Computed values

amorphous SiO2 with 4.1 OH per nm², etch step (*O)2Si(OH)2 + H2O(g) + H2O(g) → (*O)Si(OH)3 + *OH + H2O(g) (H2O breaking the Si-O back bond, with a second H2O as the proton's relay), at a site where one Si atom starts bonded to O at 1.60, O at 1.63, O at 1.64, O at 1.64 Å, 1.45 nm² cell; ωB97M-V//r²SCAN+rVV10 with a CCSD(T) cluster correction (remark: not checked against measurements; a better way to the gas may need less; one patch of a glass that a learned potential made; one site of one small amorphous model; the surface is metastable, as it has a lower form); desorption energy of the product molecule: 0.66 eV